DFT results

orthorhombic NiTeSe [Pmn21] | r2SCAN+SOC | volume: 20 Å³/atom
tetragonal RbTl2NbSe4 [I-42m] | r2SCAN+rVV10 (remark: doubtful) | mean electron effective mass: 1.05 m_e
hexagonal CaZnSn [P63mc], at 0.5 GPa | GGA-PBEsol | lowest optical phonon at the zone centre (negative if imaginary): 90.87 cm⁻¹
hexagonal FeNiP [P-62m] | LDA | density of states within about 0.2 eV of the Fermi level: 0.714 states/eV per atom | spin polarisation near the Fermi level: -66.43 % | largest spin moment on one atom: 1.296 μB